amorphous gallium zinc oxide with an atomic Ga:Zn ratio of 1:2, Zn atom (bonded to 5 O at 1.94 to 2.43 Å), defect-free, quenched sample 6 | HSE06 on r²SCAN geometries (remark: such values missed their lab check; a learned potential made the glass) | ⁶⁷Zn quadrupole coupling C_Q (eQV_zz/h) 15.7 MHz
amorphous In-Zn oxide (In:Zn = 1:2), Zn atom (bonded to 5 O at 1.99 to 2.43 Å), defect-free, quenched sample 7 | r2SCAN (remark: such values missed their lab check; a learned potential made the glass) | ⁶⁷Zn quadrupole coupling C_Q (eQV_zz/h) 18.8 MHz | EFG asymmetry parameter η 0.31
amorphous gallium zinc oxide with an atomic Ga:Zn ratio of 1:5, Zn atom (bonded to 4 O; 3.16 Å from the defect) at interstitial H (charge -1; as H on metal; nearest metals Zn at 1.6 Å, Zn at 1.6 Å, Zn at 2.8 Å, Zn at 2.9 Å and Zn at 3.2 Å) | r2SCAN (remark: such values missed their lab check; a learned potential made the glass; usually not the lowest form at this charge; includes a lasting rearrangement of the glass; the sign means little, as η is near 1) | ⁶⁷Zn quadrupole coupling C_Q (eQV_zz/h) -15.0 MHz | EFG asymmetry parameter η 0.93